First-principles data

## Al2CoO4 spinel, +3.6% biaxial strain in the (001) plane
PET-OMat-S (machine-learned potential) results
minimum optical phonon frequency ω_min at the Γ point (imaginary modes negative): 177.8 cm^-1